Calculated properties

| Crystal | Space group | System | Functional | Result |
|---|---|---|---|---|
| tetragonal Ga2ReGe | P42/mnm, no. 136 | temperature: 300 | Boltzmann equation in the hybrid HSE06 | directionally averaged HSE06 κL at 300 K 7.4 W/m-K; lattice thermal conductivity along the least conductive direction at 300 K (BTE, HSE06) 6.46 W/m-K; ratio of maximum to minimum directional lattice thermal conductivity at 300 K from the Boltzmann transport equation with HSE06 1.23; average fractional linewidth Γ/ω at T = 300 K from the HSE06 phonon BTE 0.95 %; wave-like tunneling fraction of κL at 300 K from the Boltzmann transport equation with HSE06 2.89 % |
| hexagonal TaN | P-62m, no. 189 | - | G0W0 from r²SCAN | excited-electron lifetime at 2 eV from one-shot GW 16.3 fs; electron λ_inel (2 eV, G₀W₀) 5.9 nm; electron λ_inel (5 eV, G₀W₀) 1.2 nm; G0W0 hole lifetime at 2 eV 19.3 fs; hot-hole inelastic mean free path λh at 2 eV from one-shot GW 5.9 nm |